At the DFT-r2SCAN level, CaScMgPt2 (space group I-4m2) shows a Pt-site V_zz of -23.4 ×10²¹ V/m² and a (V_xx − V_yy)/V_zz at the Pt site of 0.66.
According to DFT-r2SCAN, ScAuAl2 (space group Cmcm) has an Au-site V_zz of 13.6 ×10²¹ V/m² and a (V_xx − V_yy)/V_zz at the Au site of 0.22.
According to r2SCAN with spin–orbit coupling, Cr2PdPt9 (space group P4/mmm) has a MCA constant of -0.25 MJ/m³ and an E_MAE of -0.14 meV per magnetic atom.
At the r2SCAN+rVV10 level, the 197Au Mössbauer spectrum of PtAuBi4 (space group P2_1/c) shows a quadrupole splitting (QS) at the Au site of -0.16 mm/s.
According to r2SCAN with spin–orbit coupling, MnAg2Au9 (space group P4/mmm) has an orbital magnetic moment of manganese with spins along the a axis of -0.002 μB and a local orbital moment on Mn for spin quantisation along the c axis of -0.001 μB.
According to r2SCAN+U+rVV10 shifted to the HSE06 gap, Mn(CO3)(O2) (space group P1) has a calculated energy difference ΔE (absorption onset minus band gap) of 0.18 eV, a direct-transition absorption onset at α = 10 × 10⁴ cm⁻¹ of 2.41 eV, a 589 nm absorption coefficient due to k-conserving transitions of 0.00 per μm and an ideal PCE at 0.5 μm absorber thickness (direct transitions only) of 13.9 %.
According to DFT-r2SCAN, Ca2PaIr2 (space group C2/c) has an Ir quadrupolar coupling magnitude of 371 MHz and a highest nuclear quadrupole resonance frequency of iridium of 208 MHz.
At the r2SCAN+rVV10 level, B2 TiTc(100)/tetragonal TaAs(001) shows a separation work of 3.37 J m-2 and a contact potential difference (CPD) of -0.11 eV.
According to DFT-r2SCAN, AgAlSeS (space group Cc) has a square root of the a-axis mean-square displacement of Se at 298 K of 0.110 Å, a square root of the b-axis mean-square displacement of Se at 298 K of 0.110 Å, a u_rms,∥c(Se, 298 K) of 0.131 Å, a square root of the a-axis mean-square displacement of S at 298 K of 0.111 Å, a square root of the b-axis mean-square displacement of S at 298 K of 0.111 Å and a u_rms,∥c(S, 298 K) of 0.102 Å.
According to r2SCAN with spin–orbit coupling, Fe2TaGa (space group Fm-3m) has a MCA constant of 2.33 MJ/m³ and an E_MAE of 0.39 meV per magnetic atom.
According to DFT-HSE06, V5Se2S6 (space group C2/m) has a calculated minimum vertical gap between the valence and conduction bands of 0.93 eV.
According to r2SCAN with spin–orbit coupling, MnPt5As (space group P4/mmm) has a local orbital moment on Mn for spin quantisation along the c axis of 0.026 μB, a local orbital moment on As for spin quantisation along the c axis of 0.000 μB, an orbital magnetic moment of manganese with spins along the a axis of 0.028 μB and an orbital magnetic moment of arsenic with spins along the a axis of -0.004 μB.
At the DFT-r2SCAN level, the 197Au Mössbauer spectrum of Ti6Mn5Au (space group Immm) shows a quadrupole splitting (QS) at the Au site of 0.17 mm/s, an Au-site V_zz of 1.59 ×10²¹ V/m² and a (V_xx − V_yy)/V_zz at the Au site of 0.18.
At the r2SCAN+rVV10 level, Cs6AlS4 (space group P63mc) shows a distance between the nearest aluminum and sulfur atoms of 2.29 Å and a distance between the nearest cesium and sulfur atoms of 3.48 Å.
According to r2SCAN+rVV10, hexagonal Nb3Te4(10-10)/cuprite Cu2O(110) (remark: this method failed a lab check: work of separation) has a separation work of 1.48 J m-2.
At the r2SCAN+rVV10 level, a film of Au(001) on MoN-terminated δ-MoN-type MoN(11−20) shows a contact angle of 26 °.